At the DFT-r2SCAN level, IrCuGe4 (I4/mcm, No. 140) shows an electronic DOS at the Fermi energy of 0.14 per eV per atom.
According to r2SCAN+rVV10, K4La3CeS8 (R-3m, No. 166) has a magnetic moment at the Ce site of 0.99 μB.
At the r2SCAN+rVV10 level, AmTe2O5Br (I4/mmm, No. 139) shows an energy offset ΔE to the next same-spin valence band of 0.15 eV.
According to DFT-r2SCAN, Zr2AgSn (P4/mmm, No. 123) has a 400–700 nm absorption cross section per volume of a sphere in water in the small-particle limit of 18 μm²/μm³ and a 700–1350 nm absorption cross section per volume of a sphere in water in the small-particle limit of 7.1 μm²/μm³.
At the DFT-r2SCAN level, Na8GeSi6O18 (R-3m) shows a computed energy gap of 5.05 eV.
At the DFT-r2SCAN level, Sc4V2Sn3C3 (C2/c) shows a shortest V–C bond length of 2.04 Å, a shortest Sc–C bond length of 2.26 Å and a distance between nearest tin atoms of 3.01 Å.
At the DFT-r2SCAN level, V2Ru (I4/mmm, No. 139) shows an atomic volume of 13.2 Å³/atom.
According to r2SCAN+rVV10, NaEuHgSb (F-43m, No. 216) has a magnetic moment at the Eu site of 6.88 μB and a magnetic moment at the Sb site of -0.07 μB.